First-principles data

According to DFT-PBEsol, trigonal MgZn₃S₄ (space group P3m1) (-3.6% uniaxial strain along [0001]) has a mean transverse strain ε_trans of 1.052 %.
According to DFT-PBE, trigonal MgZn₃O₄ (space group P3m1) (-1% uniaxial strain along [0001]) has a mean transverse strain ε_trans of 0.312 %.
At the DFT-PBEsol level, rhombohedral KLiTa₂O₆ (space group R3) (+1% uniaxial strain along [0001]) shows a mean transverse strain ε_trans of -0.187 %.
According to DFT-PBEsol, tetragonal ZrO₂ (+2.4% uniaxial strain along [001]) has a mean transverse strain ε_trans of -0.247 %.